Computed values

When CdMnCrO4 (P4_122, #91) is calculated with r²SCAN+U, the largest atomic moment is 3.38 μB, the magnetisation is 0.00 T and the lead of parallel spins over the best other order is -13 meV per magnetic atom.
We ran PBE on RbNiCrF6 (F-43m, #216) and found that its largest atomic moment is 2.44 μB, its magnetisation is 0.45 T and its lead of parallel spins over the best other order is 19.2 meV per magnetic atom.
We ran r2SCAN on NiNb3S6 (P6322) and found that its largest atomic moment is 1.20 μB, its magnetisation is 0.00 T, its size of the spin polarisation at Fermi level is 0.0 % and its lead of parallel spins over the best other order is -14 meV per magnetic atom.
When GdRhC6 (P-62m, #189) is calculated with r2SCAN (remark: the magnetic order is undecided), the largest atomic moment is 6.98 μB, the magnetisation is 0.00 T, the size of the spin polarisation at Fermi level is 0.0 % and the lead of parallel spins over the best other order is -3 meV per magnetic atom.